First-principles data

a-B–N (60 at.% B and 40 at.% N, 2.518 g/cm3)
functional: r2SCAN+rVV10
remark: a learned potential made the glass
constant-volume specific heat (harmonic approximation, 100 K): 0.147 kJ/(kg K)
constant-volume specific heat (harmonic approximation, 150 K): 0.322 kJ/(kg K)
constant-volume specific heat (harmonic approximation, 200 K): 0.517 kJ/(kg K)
constant-volume specific heat (harmonic approximation, 250 K): 0.709 kJ/(kg K)
constant-volume specific heat (harmonic approximation, 300 K): 0.885 kJ/(kg K)
constant-volume specific heat (harmonic approximation, 400 K): 1.18 kJ/(kg K)

amorphous Fe₀.₄₅Al₀.₂Co₀.₂B₀.₁₅ alloy
functional: r²SCAN
remark: a learned potential made the glass
constant-volume specific heat (harmonic approximation, 500 K): 0.535 kJ/(kg K)
constant-volume specific heat (harmonic approximation, 600 K): 0.544 kJ/(kg K)